At the r2SCAN+U level, a (010)-oriented mullite-type Bi2Fe4O9 surface shows an ionization potential (IP) of 5.5 eV.
At the r2SCAN+U level, a (01-12)-oriented CrMoO3 surface [R-3] shows an ionization potential (IP) of 4.9 eV.
At the DFT-r2SCAN level, a (11-1)-oriented PdGeO4 surface [P21/c] shows an ionization potential (IP) of 7.8 eV.
According to DFT-r2SCAN, the (102) surface of BaSO4 [P42/mcm] has an ionization potential (IP) of 6.6 eV.
According to DFT-r2SCAN, the (0001) surface of trisodium orthoborate (Na3BO3) [P63/m] has an ionization potential (IP) of 4.8 eV.
According to DFT-r2SCAN, a (010)-oriented Na2CoAlO4 surface [Pc] has an ionization potential (IP) of 4.8 eV.
According to DFT-r2SCAN, a (110)-oriented BiCr2O5 surface [P212121] has an ionization potential (IP) of 5.3 eV.
At the DFT-r2SCAN level, a (101)-oriented tetragonal sodium tetrathioantimonate surface [P-421c] shows an ionization potential (IP) of 5.0 eV.
According to r2SCAN+rVV10, a (001)-oriented Sc2TiSb2S8 surface [C2/m] has an ionization potential (IP) of 5.2 eV.
At the r2SCAN+rVV10 level, a (0001)-oriented Cs4HgP2 surface [R-3m] shows an ionization potential (IP) of 1.9 eV.
According to DFT-r2SCAN, a (0001)-oriented BaCa2(AsO4)2 surface [R-3] has an ionization potential (IP) of 6.0 eV.
According to DFT-r2SCAN, the (0001) surface of Li6Tc3N6HF2 [P63/mmc] has an ionization potential (IP) of 6.3 eV.
According to DFT-r2SCAN, a (010)-oriented NaCoMn2S4 surface [Pmn21] has an ionization potential (IP) of 5.0 eV.
At the DFT-r2SCAN level, the (010) surface of Mg2ZrB4O10 [Pc] shows an ionization potential (IP) of 7.3 eV.
According to DFT-r2SCAN, a (10-2)-oriented LuMoO4F surface [P21/c] has an ionization potential (IP) of 8.1 eV.
At the DFT-r2SCAN level, the (10-10) surface of LiBa3RuIrO9 [P63mc] shows an ionization potential (IP) of 3.7 eV.